HSE06 on r2SCAN geometries gives an O atom (bonded to 1 In, 1 Ga and 2 Zn; 2.82 Å from the defect) at an O vacancy (charge 0; the missing O was bonded to 2 Ga and 1 Zn; nearest metals Ga at 1.4 Å, Zn at 1.4 Å, Ga at 2.1 Å, Zn at 3.5 Å and Zn at 3.6 Å) in amorphous InGaZnO4 (cooled at 3 K/ps) (remark: such values missed their lab check; a learned potential made the glass; the sign means little, as η is near 1) a ¹⁷O quadrupole coupling C_Q (eQV_zz/h) of 1.79 MHz.